Calculated properties

Crystal  Method  Remark  Eth (thermochemical, 0 K) [eV]
gas-phase dissociative electron attachment e⁻ + ZrCl(OEt) → Zr(OEt) + Cl⁻  PBE0-D3(BJ)//ωB97X-D3(BJ)  not checked against measurements; a ground state's spin is unsure  1.80
gas-phase dissociative ionization e⁻ + ZnEt2(NH3) → ZnEt2⁺ + NH3 + 2 e⁻  PBE0-D3(BJ)//ωB97X-D3(BJ)  not checked against measurements  8.23
the gas-phase dissociative electron attachment e⁻ + CrOCl4 → CrCl4⁻ + O  B2GP-PLYP-D3(BJ)//ωB97X-D3(BJ)  not checked against measurements  -1.38
gas-phase dissociative electron attachment e⁻ + MgH(NHMe) → MgH⁻ + NHMe  PBE0-D3(BJ)//ωB97X-D3(BJ)  not checked against measurements  2.19